First-principles data

* bare Cu(111) versus amorphous HfO2 with 6.7 OH per nm², initial uptake of HfI4 after the inhibitor 3-hexyne (100 Pa; a layer with a one-molecule gap in each cell wherever it stays), precursor at 10 Pa: transition-state theory on rev-vdW-DF2//r2SCAN+rVV10 (no better than guessing on published processes) (remark: this method missed its lab check on sticking probabilities; first steps on ideal surfaces, not a film's selectivity; one patch of a glass that a learned potential made; this approach missed its lab check on selectivity; uptake on Cu(111) may be too high; uptake on HfO2 may be too high) log10 of the uptake rate on Cu(111) over that on HfO2 (150 °C) 0.0, log10 of the uptake rate on Cu(111) over that on HfO2 (250 °C) 0.0, log10 of the uptake rate on Cu(111) over that on HfO2 (350 °C) -0.9